According to r2SCAN on r2SCAN+rVV10 geometries, reacted ZrCp(NMe2)3 (turned into C11H24N3Zr (with H from the slab, on O)) on non-crystalline Al₂O₃ carrying 7.2 OH per nm² of surface (adsorbed at an areal density of 0.45/nm²) (remark: one small patch, and a learned potential made the glass; the surface is metastable, as it has a lower form; other products may be lower) has a change in the vacuum energy level from the adsorbate-free to the adsorbate-covered surface of -0.65 eV. At the optB86b-vdW on r2SCAN geometries level, K diffusion via vacancies in vanadium(III) nitride (VN) (#187) (occupying the V lattice site, associated with a missing V atom) (remark: the same calculation in r2SCAN missed its lab check; a structure wasn't relaxed in its final electronic state) shows an Ea for diffusion at constant cv of 1.78 eV. According to rev-vdW-DF2, Al(C2H5)Cp adsorbed on Al-terminated Ni2Al3(10-11) (remark: this method missed its lab check; an adsorbate's ring lies on the surface, and has nearly left its metal) has a formation energy with Al(s), CH₄(g) and H₂(g) as reference states of 5.61 eV. According to r2SCAN on HSE06 geometries, the N_O–Ti_Zr complex in m-zirconium(IV) oxide (charge +2, spin 1/2, on the O site with 3 Zr at a mean 2.09 Å, about C1 symmetry, nucleus: Zr with 7 O at 2.02 to 2.29 Å, 3.07 Å from the atom with the most spin) has a Voronoi spin population of the atom of 0.013 electrons. According to rev-vdW-DF2, the band of the Hf-O stretch of OH bonded to Hf (one mode per cell) at the reacting site after the step O-Hf(C5H5)(NMe2)(OH)* + H2O → O-Hf(C5H5)(OH)2* + HNMe2 (earlier: HfCp(NMe2)3 binds at O-H and loses NMe2 as HNMe2, then H2O replaces the grafted group's NMe2 with OH, releasing HNMe2) on α-cristobalite SiO₂(101) slab bearing 4.9 single silanols (≡Si-OH) per square nanometer of surface (supercell cross-section 1.6 nm²) (remark: the product may have lower forms) has an average interatomic distance in the bonds that stretch of 1.993 Å. According to r2SCAN+rVV10, a bilayer of SnSSe (Se-Sn-S from the bottom) on SnSSe (S-Sn-Se from the bottom) midway between AbC AcB and AbC BaC stacking (sites lettered from the bottom, anions in capitals) (remark: not checked against measurements) has a relative energy ΔE (reference: AbC AcB stacking) of 16.86 meV per unit cell and an interlayer gap Δz between the interfacial atomic planes of 3.305 Å. According to PBE0-D3(BJ) on r2SCAN+rVV10 geometries, the reaction Ta-O + HBr → Ta-Br + H-O of one molecule with one Ta-O bond in amorphous Ta2O5 (at one 1.93 Å bond picked as typical, with the attacked Ta bonded to 5 O, and the leaving O to 2 Ta at an angle of 135° to the bond) (remark: a learned potential made the glass; the molecule falls apart with next to no barrier; the attacked bond doesn't fully break) has a calculated Γ-point band gap of the product supercell of 5.05 eV. According to DD-PBE0, Cl on O's site in amorphous In-Ga-Zn oxide (In:Ga:Zn = 4:2:3) (at an O site originally bonded to In at 2.05 Å, In at 2.10 Å, In at 2.11 Å) (remark: a learned potential made the glass; not checked against measurements; one site in one model; one of its charges may have a lower form; includes a lasting rearrangement of the glass) has an Ec − ε(+1/-1) of -0.62 eV. At the ωB97M-V/C-PCM//B3LYP-D4 level, the aqueous reaction of HF with Hf(OH)₃-NH₂ (a model cluster for the oxidised surface of hafnium nitride) that breaks the Hf–N bond (3 additional explicit H₂O, etchant at 1 mol L⁻¹, path starting with binding of the new group at the metal center) (remark: this method missed its lab check; includes the metal's uptake of water; the metal may hold too few waters) shows a complexation free energy at 25 °C (reactant complex minus separated reactants) of -140.8 kJ/mol, a ΔG of TS1 for Hf-F bond formation at 25 °C with respect to the separate reactants of -98.6 kJ/mol, a Gibbs energy with respect to the infinitely separated reactants of the intermediate with the bond intact and a new group other than water coordinated to the metal at 25 °C of -189.8 kJ/mol, a relative free energy of TS2 at 25 °C (Hf-N cleavage, separated reactants taken as zero) of -133.4 kJ/mol and a G(product complex) − G(separated reactants) at 25 °C of -178.2 kJ/mol. At the r2SCAN+rVV10//rev-vdW-DF2 level, BH₂ coadsorbed with acac on Mo(110) (acac preadsorbed at 2.3 nm⁻²) (1.75 nm² cell, acac: acetylacetonate) (remark: the same calculation in rev-vdW-DF2 missed its lab check on clean surfaces; the layer rearranges into a higher form than its reference, and a lower one may exist; the layer has a lower arrangement that the search missed; the clean surface's cell may differ in width) shows an E_ads − E_ads(clean surface), positive if weaker of 0.11 eV. According to transition-state theory on RPBE//r2SCAN+rVV10, the reaction N-H* + AlHMe2 → N-AlMe2* + H2 (first ligand exchange) on β-Si3N4(0001) with 6.0 NH2 and 6.0 NH per nm² (1.50 nm² cell) (remark: r2SCAN+rVV10 missed its lab check on barriers) has a log10 of the barrier-crossing rate in s⁻¹ per vacant site from the gas phase at 300 °C and 1 Torr of -5.7, a log10 of the barrier-crossing rate in s⁻¹ per vacant site from the gas phase at 400 °C and 1 Torr of -5.0, a log10(k/s⁻¹) from the adsorbed state at 100 °C of -4.3, a log10(k/s⁻¹) from the adsorbed state at 200 °C of -0.7, a log10(k/s⁻¹) from the adsorbed state at 300 °C of 1.7 and a log10(k/s⁻¹) from the adsorbed state at 400 °C of 3.3. According to PBEsol on r2SCAN+rVV10 geometries, a polar o-phase (Pca21) HfO₂ (001) film with 6 layers of metal ions and vacuum on both sides (polar axis c, 1×2 cell, 2 OH⁻ on the positive face and 2 H⁺ on the negative face, co-doped with 1 Ta for Hf and 1 N for O per 52 Å² cell, dopants in the outermost cation layer at the negative face) (remark: not checked against measurements; sensitive to the arrangement of H) has a doping-induced change in the vacuum level difference (positive polar surface minus negative polar surface) of -1.12 eV. At the r2SCAN+rVV10//rev-vdW-DF2 level, the reaction SiH4* + Br* → SiH3* + HBr* on Si-terminated tetragonal MoSi2(112) precovered with 6.5 Br per nm² (1.24 nm² cell) (remark: the same calculation in rev-vdW-DF2 missed its lab check on clean surfaces' barriers; the surface itself rearranges; the layer rearranges into a higher form than its reference, and a lower one may exist; the layer has a lower arrangement that the search missed) shows a reverse reaction barrier with respect to separately adsorbed products of 1.20 eV. According to optB86b-vdW on r2SCAN geometries, the Pdᵢ defect in dimolybdenum nitride (Mo₂N) (#141) (remark: not checked against measurements; the host's order may not be its lowest; the perfect host can distort, which makes this less sure; a lower, disordered structure isn't counted) has a dissolution energy of Pd, referenced to bulk Pd of 4.02 eV. At the HSE06 level, the Mn_Mg defect in magnesium monoxide (MgO) (#225) (charge +1, spin 2, about D4h symmetry, nucleus: Mg with 6 O at 2.07 to 2.12 Å, 2.99 Å from the atom with the most spin, mean of 4 alike) (remark: the isotropic part lacks core polarization) shows an isotropic HFCC of magnesium-25 of -0.32 MHz and an anisotropic ²⁵Mg hyperfine coupling constant b (A∥ = a + 2b) of -0.18 MHz. At the PBE0-D3(BJ) on r2SCAN+rVV10 geometries level, one N2 molecule in amorphous Nb2O5 (remark: not checked against measurements; a learned potential made the glass; in some cells a lower path may be missing) shows a median permeation activation energy EP (5 cells, maximum along the most favorable pathway through the glass, measured from the free gas) of 2.02 eV. According to r2SCAN+rVV10 with HSE06 band edges, the Moᵢ defect in ordered Mg₀.₇₅Cd₀.₂₅Te (#215) (alloy with an ordered atomic arrangement) (remark: a lower state may be missing; spin-orbit coupling matters here, and is left out; less sure for a partly filled d or f shell; the host's gap may be too narrow) has an ε(+2/+1) − Ev of 0.92 eV, an Ec − ε(+2/+1) of 1.83 eV, an ε(+1/0) − Ev of 2.15 eV and an Ec − ε(+1/0) of 0.60 eV. At the r2SCAN on r2SCAN+rVV10 geometries level, an O atom (in O2; bonded to O, and to Ge of the surface; one of 2 alike) of reacted O2 (inserted into a surface Ge-Ge bond) on OH- and H-passivated Ge(100)-2×1 (one of each per dimer, OH lining one side of the row and H the other) (adsorbed at an areal density of 0.78/nm²) (remark: other products may be lower) shows a ground-state q_Bader(O) of -0.62 e and a peak-to-peak variation of the initial-state oxygen 1s shift among like atoms of 0.11 eV. According to r2SCAN on r2SCAN+rVV10 geometries, a surface O atom (bonded to 2 Ga and In, and to In of the adsorbate; 2.7 Å below the adsorbate-free surface's top heavy atom) beside the adsorbed product of the step O-InCl2* + H2O → O-InCl(OH)* + HCl (earlier: InCl3 monomer binds at O-H and loses Cl as HCl) on non-crystalline InGaZnO₄ carrying 6.9 OH per nm² of surface (adsorbed at an areal density of 0.86/nm²) (remark: one small patch, and a learned potential made the glass; the surface is metastable, as it has a lower form; the product may have lower forms) has a ground-state q_Bader(O) of -1.29 e and a Bader charge of O with the core hole (hole charge included) of -0.81 e. At the HSE06 on r2SCAN geometries level, an O atom (bonded to 1 Ga and 2 Zn; 2.75 Å from the defect) at an O vacancy holding two H (charge 0; as two H on metals; the missing O was bonded to 2 Ga and 1 Zn; nearest metals Ga at 2.0 Å, Zn at 2.0 Å, Ga at 2.3 Å, Ga at 3.2 Å and Ga at 3.2 Å) in amorphous Ga-Zn oxide (Ga:Zn = 2:1) (remark: such values missed their lab check; a learned potential made the glass) shows a nuclear quadrupole coupling constant C_Q of ¹⁷O of 5.03 MHz. According to rev-vdW-DF2, CH₂CCH₂ adsorbed on Si-terminated NiSi₂(111) with 2.6 × 10¹⁴ atoms/cm² of predeposited Si (cell cross-section 1.15 nm^2) (remark: this method missed its lab check on clean surfaces; the surface itself rearranges) has a ΔE_ads (negative for stable adsorption) of -2.03 eV and an E_ads − E_ads(clean surface), positive if weaker of 0.02 eV. At the HSE06 level, Co on Ti's site in rutile TiO2 (P42/mnm) (net spin 4 μB at charge -1 and 3 μB at charge -2) (remark: the spin is unsure; depends on the cell's size; the host also self-traps holes; such barriers missed their lab check, and real ones can be far lower) shows a classical hole trapping barrier from configuration-coordinate potential energy curves, defect charge -2 before capture of 0.08 eV and a hole capture barrier from Marcus theory (initial charge state -2) of 0.08 eV. According to rev-vdW-DF2, the reaction AlH(CH3)2I* → AlH(CH3)2* + I* on Al/Cu-terminated η2-CuAl(001) (axes b < c < a) (remark: this method missed its lab check) has a forward activation barrier from the adsorbed reactant of 0.37 eV. According to harmonic transition-state theory on RPBE//rev-vdW-DF2, the reaction CH2OH* → HCHO* + H* on Si-terminated ZrSi2(021) (axes c < a < b) has a log₁₀ of the forward rate constant kf (s⁻¹) at 200 °C of 6.1, a log₁₀ of the forward rate constant kf (s⁻¹) at 300 °C of 7.3, a log₁₀ of the forward rate constant kf (s⁻¹) at 400 °C of 8.1 and a common logarithm of the rate constant of the back reaction in s⁻¹ per site, at 300 °C and unit coverages of 3.1. At the rev-vdW-DF2 on r2SCAN+rVV10 geometries level, the reaction Si-O + HCl → Si-Cl + H-O of one molecule with one Si-O bond in Si₄O₅N₂ glass (site selected for a low-energy activated complex, Si–O distance 1.63 Å, first shell of 3 O and 1 N for the attacked Si and 2 Si for the leaving O, Si–O–Si = 131°) (remark: not checked against measurements; a learned potential made the glass) shows a pre-reactive complex energy relative to the separated reactants (free molecule and empty glass) of -0.40 eV. According to PBE0-D3(BJ)//ωB97X-D3(BJ), the gas-phase dissociative electron attachment e⁻ + ScCl3(NMe3) → ScCl2(NMe3) + Cl⁻ (remark: not checked against measurements) has a 0 K thermochemical threshold energy of 1.81 eV. According to r²SCAN, an O atom (bonded to 3 In; 2.35 Å from the defect) at interstitial H (charge +1; as a hydroxyl; nearest metals Ga at 2.4 Å, In at 2.7 Å, Ga at 3.0 Å, Zn at 3.1 Å and Ga at 3.4 Å) in a-InGaZnO (In:Ga:Zn = 1:4:1) (remark: such values missed their lab check; a learned potential made the glass) has a nuclear quadrupole coupling constant C_Q of ¹⁷O of 4.95 MHz and a ηQ of 0.28. According to HSE06, an O atom (bonded to 1 Zr at 2.07 Å and 2 Hf at 2.17 to 2.19 Å; 4.1 Å from the defect's centre; 4.3 Å into the amorphous Hf0.5Zr0.5O2 from the SiO2/Hf0.5Zr0.5O2 interface nearest the channel's upper face) at interstitial H (charge -1; 4.7 Å into the amorphous Hf0.5Zr0.5O2 from the SiO2/Hf0.5Zr0.5O2 interface nearest the channel's lower face) in a stack of Hf₀.₅Zr₀.₅O₂/SiO₂ on a (001)-oriented silicon substrate (remark: one small model of the interface) has a ground-state O partial charge from intrinsic atomic orbitals of -0.80 e. According to DD-r2SCAN, the Cu_Y defect in bixbyite yttrium sesquioxide (yttrium site having 6 oxygen neighbours, mean distance 2.28 Å, excess of spin-up over spin-down worth 2 μB at charge 0 and 1 μB at charge -1, charge -1 relaxed to a metastable form) (remark: the host also self-traps holes; such values missed their lab check) has a luminescence band width at 0 K for capture of a hole by the defect with charge -1 of 0.48 eV. At the r²SCAN level, CdTe (F-43m) (in compression along [110], other stresses relaxed) shows an ε_trans along [001] at ε_axial = −0.8% of 0.5 %, an ε_trans along [001] at ε_axial = −2% of 1.3 %, an ε_trans along [001] at ε_axial = −4% of 2.6 %, an ε_trans along [001] at ε_axial = −6% of 3.8 %, an ε_trans along [001] at ε_axial = −8% of 4.9 % and an ε_trans along [001] at ε_axial = −10% of 6.0 %. According to one-shot HSE06 on r2SCAN+rVV10 orbitals and geometries, an isolated slab with 6 metal-atom layers built from bulk P21/c ZrO₂ in the (111) orientation (aluminum doping in the second cation plane, 2 Al in place of Zr plus 1 O vacancy per 49 Å², bare surfaces) (remark: the same calculation in r2SCAN+rVV10 missed its lab check) has a dopant segregation energy referenced to the central layers of the film (negative values favour segregation) of -0.469 eV per Al. According to PBEsol, the polar orthorhombic Pca2_1 phase of HfO₂ with 12.5% of its cations replaced by La clustered on neighbouring sites and 3.12% of its O sites vacant for charge compensation (shift-across path via Pbcm (O crosses the cation planes), homogeneous reversal, Hf₂₈La₄O₆₂ cell, zero stress) (remark: not checked against measurements; the polar phase is strongly distorted) has a polarization reversal barrier of 221.1 meV per formula unit, an energy difference between the reversed and initial states at fixed dopant positions of 0.1 meV per formula unit and a spontaneous polarization Ps (half the switched charge along c) of 81.3 μC/cm².